Computed values

[r2SCAN+rVV10] orthorhombic Ag3HfBr8 (C222): shortest Hf–Br distance = 2.61 Å, shortest Ag–Br distance = 2.67 Å
[r2SCAN+rVV10] rhombohedral K4ScPu3S8 (R-3m): shortest Sc–S distance = 2.66 Å, shortest Pu–S distance = 2.79 Å, shortest K–S distance = 3.15 Å
[r²SCAN] tetragonal LaZnGeO (P4/nmm): shortest La–O distance = 2.38 Å, shortest Zn–Ge distance = 2.54 Å
[r²SCAN] TaRh2 (Pnma): shortest Ta–Rh distance = 2.60 Å
[r²SCAN] CaLaMg2Ge2 (P-3m1): shortest Mg–Ge distance = 2.69 Å, shortest Ca–Mg distance = 3.14 Å, shortest La–Ge distance = 3.34 Å
[r²SCAN] TiV5Sb2 (P-4m2): shortest Ti–V distance = 2.48 Å, shortest V–V bond length = 2.48 Å, shortest V–Sb distance = 2.76 Å
[r2SCAN+rVV10] rhombohedral K3Ce3HfSe8 (R-3m): shortest Hf–Se distance = 2.72 Å, shortest Ce–Se distance = 2.96 Å, shortest K–Se distance = 3.28 Å
[r2SCAN+rVV10] monoclinic Rb2MgBr4 (P2_1/m): shortest Mg–Br distance = 2.46 Å, shortest Rb–Br distance = 3.38 Å
[r2SCAN+U] rhombohedral PuTa6Cl18 (R-3): shortest Ta–Cl distance = 2.44 Å, shortest Pu–Cl distance = 2.74 Å
[r²SCAN] orthorhombic CrNiRuRh (Pmmm): shortest Cr–Ru distance = 2.61 Å, shortest Ni–Rh distance = 2.61 Å
[r²SCAN] cubic Cs2RbAlH6 (Fm-3m): shortest Al–H distance = 1.77 Å, shortest Rb–H distance = 2.72 Å, shortest Cs–H distance = 3.21 Å
[r²SCAN] orthorhombic SrNi2In3 (Cmcm): shortest Ni–In distance = 2.55 Å, shortest Sr–In distance = 3.36 Å
[r2SCAN+U] monoclinic Cs2VOF4·H2O (C2/c): shortest O–H distance = 0.98 Å, shortest V–O distance = 1.62 Å, shortest H–F distance = 1.71 Å, shortest V–F distance = 1.92 Å, shortest Cs–F distance = 2.94 Å
[r²SCAN] orthorhombic CaAu4Si2 (Cmmm): shortest Si–Si bond length = 2.37 Å, shortest Au–Si distance = 2.47 Å, shortest Ca–Au distance = 3.17 Å
[r2SCAN+U] triclinic Mn2O(PO4) (P-1): shortest P–O distance = 1.53 Å, shortest Mn–O distance = 1.92 Å
[r²SCAN] UAuSi (P-6m2): shortest Au–Si distance = 2.49 Å, shortest U–Au distance = 3.18 Å
[r2SCAN+U] monoclinic RbCr(C2O4)2·2H2O (C2/m): shortest H–O distance = 0.99 Å, shortest C–O distance = 1.22 Å, shortest Cr–O distance = 1.97 Å, shortest Rb–O distance = 3.00 Å
[r²SCAN] Ag4Zn5Ga2 (P2/m): shortest Zn–Zn bond length = 2.50 Å, shortest Zn–Ga distance = 2.56 Å, shortest Ag–Zn distance = 2.75 Å
[r²SCAN] rhombohedral Tl2PbP2O7 (R32): shortest P–O distance = 1.52 Å, shortest Pb–O distance = 2.55 Å, shortest Tl–O distance = 2.67 Å
[r²SCAN] Sr5Ga2Ge (I4/mcm): shortest Ga–Ga bond length = 2.45 Å, shortest Sr–Ga distance = 3.36 Å, shortest Sr–Ge distance = 3.47 Å
[r²SCAN] orthorhombic MnPdS4 (Imma): shortest Mn–S distance = 2.34 Å, shortest Pd–S distance = 2.39 Å
[r²SCAN] orthorhombic CaY3Ag2 (Pmc2_1): shortest Y–Ag distance = 2.92 Å, shortest Ca–Ag distance = 3.07 Å
[r²SCAN] ScTi3 (Pmm2): shortest Ti–Ti bond length = 2.89 Å, shortest Sc–Ti distance = 2.97 Å
[r²SCAN] KCoTaS3 (P21/m): shortest Co–S distance = 2.24 Å, shortest Ta–S distance = 2.39 Å, shortest K–S distance = 3.12 Å